Calculated properties

crystal  space group  system  theory  theoretical largest energy gap near the Fermi level [eV]  theoretical energy gap between occupied and unoccupied states [eV]
Bi₂AgRuO₆  R3  -  r²SCAN+rVV10  0.512  0.512
VNICl₃  -  point defect S(Cl) (site 3 of 3) in a sheet, 16.7% S substitution  r2SCAN  0.809  0.000
InGeS₃  -  point defect Te(S) in a sheet, 16.7% Te substitution  r²SCAN+SOC  1.757  1.757
In6P5As  Pm  neutral As-on-P antisite (site 3 of 5), 24-atom cell  PBEsol  0.335  0.335